DFT results

DFT (r2SCAN) predicts that ordered HgSe0.5S0.5 (I-42d) has an enthalpy of formation of -0.22 eV/atom.
DFT (r2SCAN) predicts that Nb2CAs MAX phase has an enthalpy of formation of -0.75 eV/atom.
DFT (r2SCAN) gives intermetallic DyCuSn2 (Cmcm) an enthalpy of formation of -0.39 eV/atom.
DFT (r2SCAN) gives TaCoB2 (tantalum cobalt boride) (Pnma) an enthalpy of formation of -0.61 eV/atom.
DFT (r2SCAN) predicts that intermetallic TmRuZn (Pnma) has an enthalpy of formation of -0.37 eV/atom.
hybrid DFT (HSE06) predicts that AgHg2GaTe4 (I-42m) has an enthalpy of formation of -0.34 eV/atom.
DFT (r2SCAN) gives CsGeTaS5 (P-1) an enthalpy of formation of -1.03 eV/atom.
rev-vdW-DF2 gives Mg2In2SeS4 (P-3m1) an enthalpy of formation of -0.96 eV/atom.
r2SCAN+rVV10 predicts that ThPtSn (F-43m) has an enthalpy of formation of -1.16 eV/atom.
DFT (r2SCAN) predicts that Cu2SnSe2S (Cc) has an enthalpy of formation of -0.37 eV/atom.
r2SCAN+rVV10 predicts that SbTe2 (P-3m1) has an enthalpy of formation of -0.04 eV/atom.
r2SCAN+rVV10 predicts that Gd4O4Se3 (Amm2) has an enthalpy of formation of -3.09 eV/atom.